Calculated properties

| Compound | Space group | System | Functional | Remark | Result |
|---|---|---|---|---|---|
| amorphous In-Ga-Zn oxide (In:Ga:Zn = 3:1:2) | - | O atom (bonded to 2 In and 2 Zn; 3.36 Å from the defect) at an O vacancy holding one H (charge -1; as H on metal; the missing O was bonded to 1 In, 1 Ga and 2 Zn; nearest metals Zn at 1.9 Å, Ga at 1.9 Å, Zn at 2.4 Å, In at 3.2 Å and Ga at 3.4 Å) | DFT (r2SCAN) | not checked against measurements; a learned potential made the glass; it may ionize in a larger cell; metals trap two of the electrons, and in HSE06 such forms are almost never as stable as charge +1; without the cell's charged background, about 0.2 eV higher per unit of positive charge; with the core hole its sign may differ | initial-state O 1s binding-energy shift (relative to its element's mean in the defect-free film) 0.11 eV; initial-state O 1s binding-energy shift (relative to the same atom without the defect) 0.03 eV |
| Ge-doped 4H-SiC (P6₃mc, 0.781% of C sites substituted, 3.8×10²⁰ cm⁻³) | - | ordered neutral k-site dopants, 4 Si neighbors, undoped-host lattice (r2SCAN), site sym. 3m, w/o SOC | TASK on r2SCAN geometries | not checked against measurements; another form is close in energy, and other methods may prefer it; the valence band edge is ill-defined | theoretical mean energy of the impurity band in the gap (above the valence band edge) 0.18 eV; theoretical bottom of the impurity band in the gap (above the valence band edge) 0.04 eV; theoretical top of the impurity band in the gap (above the valence band edge) 0.45 eV; filling of the impurity band in the gap 100 %; share on Ge of the impurity band in the gap 24 %; share on Ge's neighbors of the impurity band in the gap 16 % |
| alpha-Al2O3 | R-3c | As on O's site, in its lowest form at each charge | DFT (r2SCAN) | the supercell may bias an open shell's anisotropy; not checked against measurements | lowest principal value of the elastic dipole (positive if it expands the crystal) (charge 0) 18.8 eV; middle principal value of the elastic dipole (positive if it expands the crystal) (charge 0) 33.3 eV; highest principal value of the elastic dipole (positive if it expands the crystal) (charge 0) 42.8 eV |
| F atom transfer from adsorbed SiFI to the Si-terminated NiSi$_2$(111) surface, leaving SiI* | - | - | harmonic transition-state theory on RPBE//rev-vdW-DF2 | only an estimate, as no saddle converged | log10 of the forward rate constant in s⁻¹ (200 °C) 6.1; log10 of the forward rate constant in s⁻¹ (300 °C) 7.3; log10 of the forward rate constant in s⁻¹ (400 °C) 8.1; log10 of the backward rate constant in s⁻¹ (300 °C, per site at unit coverages) 4.5 |